clean bixbyite In2O3(111) surface, surface In atom (bonded to 5 O, and to O of the adsorbate; 1.3 Å below the adsorbate-free surface's top heavy atom; one of 2 alike) beside the adsorbed product of the step MoO2Cl2 → MoO2Cl* + Cl*, θ = 0.56 nm⁻²; r2SCAN+rVV10 (remark: the product may have lower forms); shortest In–O bond length 2.12 Å; longest In–O bond 2.20 Å; substrate–adsorbate bond distance d(In–O) 2.26 Å